Calculated properties

| formula | space group | case | method | calculated energy gap E_g of the underlying band structure [eV] |
|---|---|---|---|---|
| Lu₂UO₆ | P321, trigonal | temperature: 900, carriers: electrons, doping: 19 | r²SCAN's bands with HSE06's correction to the gap (without spin-orbit coupling) | 3.81 |
| CaCd2P2 | P-3m1 | temperature: 300, carriers: electrons, doping: 19 | r2SCAN | 1.34 |